First-principles data

rhombohedral AcB3S6 (R3, #146) was studied in r2SCAN, where its net spin moment equals 0.00 Bohr magnetons per atom.

orthorhombic CaSiN2 (Pna21, #33) was studied in r2SCAN+rVV10, where its net spin moment equals 0.00 Bohr magnetons per atom.

Within r2SCAN+U, rhombohedral NbCoCa2O6 (R-3, #148) is found to have a net spin moment of 0.00 Bohr magnetons per atom.

Within PBEsol, orthorhombic GeS is found to have a net spin moment of 0.00 Bohr magnetons per atom.

orthorhombic SrAg2SiTe4 (I222, #23) was studied in r2SCAN, where its net spin moment equals 0.00 Bohr magnetons per atom.

orthorhombic Al2CO (Pna21, #33) was studied in r2SCAN, where its net spin moment equals 0.00 Bohr magnetons per atom.

Within r2SCAN, rhombohedral TiMg3N3F (R3m, #160) is found to have a net spin moment of 0.00 Bohr magnetons per atom.

orthorhombic Pb2RbCsF6 (Pmc21, #26) was studied in r2SCAN, where its net spin moment equals 0.00 Bohr magnetons per atom.

cubic InPdMgLi (F-43m, #216) was studied in r2SCAN, where its net spin moment equals 0.00 Bohr magnetons per atom.

Within r2SCAN, triclinic Pb4Rb2O7 (P-1, #2) is found to have a net spin moment of 0.00 Bohr magnetons per atom.

Within HSE06+D3, triclinic C4H2N2 (P-1, #2) is found to have a net spin moment of 0.00 Bohr magnetons per atom.

trigonal Nb6BiS8 (P-3, #147) was studied in r2SCAN+rVV10, where its net spin moment equals 0.00 Bohr magnetons per atom.

tetragonal ScCaSi (I4/mmm, #139) was studied in r2SCAN, where its net spin moment equals 0.00 Bohr magnetons per atom.

antiperovskite AuRb3O was studied in r2SCAN+rVV10, where its net spin moment equals 0.00 Bohr magnetons per atom.

tetragonal In2Ag4Sr (I4/mmm, #139) was studied in r2SCAN, where its net spin moment equals 0.00 Bohr magnetons per atom.

Within HSE06, monoclinic ScSbO4 (P2/c, #13) is found to have a net spin moment of 0.00 Bohr magnetons per atom.

Within r2SCAN, trigonal Bi2YLi3Se2S4 (P-3m1, #164) is found to have a net spin moment of 0.00 Bohr magnetons per atom.

orthorhombic ZnSiAsP (I212121, #24) was studied in r2SCAN+rVV10, where its net spin moment equals 0.00 Bohr magnetons per atom.

monoclinic Cs2TeSeS (P21, #4) was studied in r2SCAN+rVV10, where its net spin moment equals 0.00 Bohr magnetons per atom.

Within PBEsol, CaNiCu4 (P-6m2) is found to have a net spin moment of 0.00 Bohr magnetons per atom.

Within r2SCAN+rVV10, orthorhombic Zn11Y3 (Immm, #71) is found to have a net spin moment of 0.00 Bohr magnetons per atom.

tetragonal Li2SbBr4 (I4/mmm, #139) was studied in r2SCAN+rVV10 (remark: the magnetic order is undecided), where its net spin moment equals 0.03 Bohr magnetons per atom.

orthorhombic SnGa2O4 (Ama2, #40) was studied in r2SCAN, where its net spin moment equals 0.00 Bohr magnetons per atom.

Within PBEsol, LuAgCdSe3 (P3m1) is found to have a net spin moment of 0.00 Bohr magnetons per atom.

trigonal AuYSiH (P-3m1, #164) was studied in r2SCAN, where its net spin moment equals 0.00 Bohr magnetons per atom.

Th3Si4H2 (P-62m) was studied in r2SCAN, where its net spin moment equals 0.00 Bohr magnetons per atom.

orthorhombic GaSrH5 (Pnma, #62) was studied in r2SCAN+rVV10, where its net spin moment equals 0.00 Bohr magnetons per atom.

orthorhombic Ga3Ir (Pnma, #62) was studied in PBE, where its net spin moment equals 0.00 Bohr magnetons per atom.

Within r2SCAN+rVV10, hexagonal PbPdTh (P-62m, #189) is found to have a net spin moment of 0.00 Bohr magnetons per atom.

trigonal Zn2NaAs2H (P3m1, #156) was studied in r2SCAN, where its net spin moment equals 0.00 Bohr magnetons per atom.

RbZn2AsTe (Pnma) was studied in HSE06, where its net spin moment equals 0.00 Bohr magnetons per atom.

Within r2SCAN+rVV10, Cs2KCoF6 (Fm-3m) is found to have a net spin moment of 0.00 Bohr magnetons per atom.